Calculated properties

PBEsol on HSE06 geometries gives the Ag_Si defect in 3C-carborundum (space group F-43m, no. 216) (3C polytype, charge -2, spin 1/2, about C3v symmetry, nucleus: Si with 4 C at 1.87 to 1.89 Å, 4.6 Å from the atom with the most spin, mean of 3 alike) (remark: a mean over unlike nuclei or directions) a net spin on the atom (in its Voronoi cell) of 0.003 electrons.
DD-PBE0 on HSE06 geometries gives the S_Si-Au_Si associate in diamond cubic elemental silicon (space group Fd-3m, no. 227) (charge 0, spin 1/2, about Cs symmetry, nucleus: Si with 4 Si at 2.36 to 2.37 Å, 3.8 Å from the atom with the most spin, mean of 2 alike) a net spin on the atom (in its Voronoi cell) of 0.045 electrons.
DD-PBE0 on HSE06 geometries predicts that Ru on Ga's site in zinc-blende GaP (space group F-43m) (charge -1, spin 1, about C3v symmetry, nucleus: Ga with 4 P at 2.37 to 2.38 Å, 3.84 Å from the atom with the most spin, mean of 3 alike) (remark: the ground state is unsure) has a net spin on the atom (in its Voronoi cell) of 0.021 electrons.
r2SCAN on HSE06 geometries gives the V_O-Ag_Zn associate in wurtzite zinc monoxide (charge +2, spin 1/2, about Cs symmetry, nucleus: Ag with 3 O at 2.04 to 2.13 Å, part of the defect and with the most spin) a net spin on the atom (in its Voronoi cell) of 0.342 electrons.
PBEsol on HSE06 geometries predicts that the Y_Hf-F_O associate in monoclinic hafnium(IV) oxide (charge -1, spin 1/2, on the O site with 3 Hf at a mean 2.08 Å, about C1 symmetry, nucleus: Hf with 7 O at 2.05 to 2.24 Å, 3.37 Å from the atom with the most spin) has a net spin on the atom (in its Voronoi cell) of 0.037 electrons.
HSE gives a vanadium interstitial defect in zincblende Si0.5Ge0.5 (space group F-43m, no. 216) (an ordered alloy, charge +2, spin 3/2, about Td symmetry, nucleus: Ge with 4 Si at 2.40 to 2.46 Å and 1 V at 2.82 Å, 2.82 Å from the atom with the most spin, mean of 6 alike) a net spin on the atom (in its Voronoi cell) of 0.052 electrons, a net s spin on the atom (in its PAW sphere) of 0.001 electrons, a net p spin on the atom (in its PAW sphere) of 0.024 electrons and a net d spin on the atom (in its PAW sphere) of -0.001 electrons.
r2SCAN on HSE06 geometries gives the Zn_La defect in hexagonal lanthanum sesquioxide (charge 0, spin 1/2, about Cs symmetry, nucleus: La with 7 O at 2.34 to 2.80 Å, 2.8 Å from the atom with the most spin, mean of 2 alike) (remark: a lower, rearranged state exists) a net spin on the atom (in its Voronoi cell) of -0.006 electrons.
PBEsol on HSE06 geometries gives B on Ga's site next to interstitial H in zinc-blende GaAs (space group F-43m) (charge 0, spin 1/2, about C3v symmetry, nucleus: Ga with 4 As at 2.45 Å, 6.59 Å from the atom with the most spin, mean of 3 alike) a net spin on the atom (in its Voronoi cell) of 0.007 electrons.
PBEsol on HSE06 geometries predicts that the Pd_In defect in bixbyite diindium trioxide (charge 0, spin 1/2, on the In site with 6 O at a mean 2.18 Å, about Ci symmetry, nucleus: In with 6 O at 2.14 to 2.24 Å, 3.35 Å from the atom with the most spin, mean of 2 alike, the higher in axial coupling's size of 2 such) has a net spin on the atom (in its Voronoi cell) of 0.001 electrons.
PBEsol on HSE06 geometries predicts that the V_In-Se_P associate in zincblende indium monophosphide (space group F-43m, no. 216) (charge -1, spin 1/2, about Cs symmetry, nucleus: Se with 3 In at 2.64 to 2.66 Å, part of the defect, 4.17 Å from the atom with the most spin) has a net spin on the atom (in its Voronoi cell) of 0.005 electrons.
r2SCAN on HSE06 geometries gives the V_Mg-Ti_Mg associate in rocksalt magnesium monoxide (charge -2, spin 1, about C2v symmetry, nucleus: Ti with 6 O at 2.09 to 2.21 Å, part of the defect and with the most spin) a net spin on the atom (in its Voronoi cell) of 1.665 electrons.
r2SCAN on HSE06 geometries gives the Y_Al-N_O associate in alpha-aluminum(III) oxide (space group R-3c, no. 167) (charge 0, spin 1/2, about C1 symmetry, nucleus: Al with 5 O at 1.83 to 1.99 Å and 1 N at 1.92 Å, 1.92 Å from the atom with the most spin) a net spin on the atom (in its Voronoi cell) of -0.001 electrons.
PBEsol on HSE06 geometries gives the P_Ge-Hf_Ge associate in quartz-type germanium(IV) oxide (charge 0, spin 1/2, about C1 symmetry, nucleus: Hf with 5 O at 1.92 to 2.23 Å, part of the defect, 4.63 Å from the atom with the most spin) (remark: this charge is never the stable one) a net spin on the atom (in its Voronoi cell) of 0.006 electrons.
PBEsol on HSE06 geometries gives the V_Ge-S_Ge associate in diamond-cubic germanium (at the measured lattice, charge +1, spin 1/2, about Cs symmetry, nucleus: Ge with 3 Ge at 2.47 to 2.54 Å, 3.52 Å from the atom with the most spin, mean of 2 alike) (remark: probably depends on the cell's size; sensitive to the k-mesh) a net spin on the atom (in its Voronoi cell) of 0.044 electrons.
HSE gives the Li_i-Mg_Si associate in α-quartz silicon(IV) oxide (space group P3221, no. 154) (charge 0, spin 1/2, about C1 symmetry, nucleus: Si with 4 O at 1.59 to 1.67 Å, 1.67 Å from the atom with the most spin) a net spin on the atom (in its Voronoi cell) of -0.010 electrons, a net s spin on the atom (in its PAW sphere) of -0.004 electrons, a net p spin on the atom (in its PAW sphere) of -0.010 electrons and a net d spin on the atom (in its PAW sphere) of -0.001 electrons.
HSE gives the Si_Zr-Si_Zr associate in monoclinic zirconium(IV) oxide (charge -1, spin 1/2, about C1 symmetry, nucleus: Zr with 7 O at 2.03 to 2.31 Å, 5.79 Å from the atom with the most spin) (remark: this charge is never the stable one) a net spin on the atom (in its Voronoi cell) of 0.011 electrons, a net s spin on the atom (in its PAW sphere) of 0.002 electrons and a net d spin on the atom (in its PAW sphere) of 0.009 electrons.
DD-PBE0 on HSE06 geometries gives the Hf_Ga-Ca_Ga associate in β-gallium sesquioxide (space group C2/m, no. 12) (charge +1, spin 1/2, on the Ga site with 6 O at a mean 2.00 Å and the Ga site with 6 O at a mean 2.00 Å, about C1 symmetry, nucleus: Hf with 6 O at 1.96 to 2.16 Å, part of the defect, 5.16 Å from the atom with the most spin) a net spin on the atom (in its Voronoi cell) of 0.000 electrons.
HSE predicts that the Al_Y-Al_Y associate in bixbyite yttrium sesquioxide (charge -1, spin 1/2, on the Y site with 6 O at a mean 2.28 Å and the Y site with 6 O at a mean 2.28 Å, about C1 symmetry, nucleus: Y with 6 O at 2.23 to 2.39 Å, 3.76 Å from the atom with the most spin) has a net spin on the atom (in its Voronoi cell) of 0.180 electrons, a net s spin on the atom (in its PAW sphere) of 0.009 electrons, a net p spin on the atom (in its PAW sphere) of 0.031 electrons, a net d spin on the atom (in its PAW sphere) of 0.075 electrons and a net f spin on the atom (in its PAW sphere) of 0.004 electrons.
r2SCAN on HSE06 geometries gives W on Hf's site next to Y on Hf's site in HfZrO4 (space group Pc) (polar orthorhombic phase, Hf and Zr in alternate (001) planes, charge -1, spin 1, about C1 symmetry, nucleus: Hf with 7 O at 2.05 to 2.25 Å, 3.53 Å from the atom with the most spin) a net spin on the atom (in its Voronoi cell) of 0.003 electrons.
PBEsol on HSE06 geometries predicts that the V_Al-Y_Al associate in wurtzite aluminium nitride (space group P63mc, no. 186) (charge -1, spin 1, about Cs symmetry, nucleus: Al with 4 N at 1.87 to 1.89 Å, 1.88 Å from the atom with the most spin, mean of 2 alike) has a net spin on the atom (in its Voronoi cell) of 0.006 electrons.
HSE gives Sc on Hf's site in HfSiO4 (space group I41/amd) (charge +1, spin 1, about C1 symmetry, nucleus: Si with 4 O at 1.60 to 1.71 Å, 1.71 Å from the atom with the most spin) (remark: a lower, rearranged state exists) a net spin on the atom (in its Voronoi cell) of -0.012 electrons, a net s spin on the atom (in its PAW sphere) of -0.003 electrons, a net p spin on the atom (in its PAW sphere) of -0.010 electrons and a net d spin on the atom (in its PAW sphere) of -0.002 electrons.